Simulation summary

[DFT-r2SCAN] zinc-blende Ge0.5Si0.5, substitutional zirconium impurity at the silicon site (ZrSi), ordered structure, neutral charge state, off-center Zr: zirconium–germanium separation (3 closest Ge atoms neighbouring Zr or its initial position) = 2.56 Å, Zr–Ge stretching force constant for the 3 nearest Ge atoms among the neighbors of Zr and of its initial site = 9.8 eV/Å², distance r(Zr–Ge) to the 4th nearest Ge (counting atoms neighbouring Zr or its site before relaxation) = 2.89 Å, stretching constant k(Zr–Ge) for the 4th nearest Ge among atoms neighboring Zr or its starting site = 3.1 eV/Å²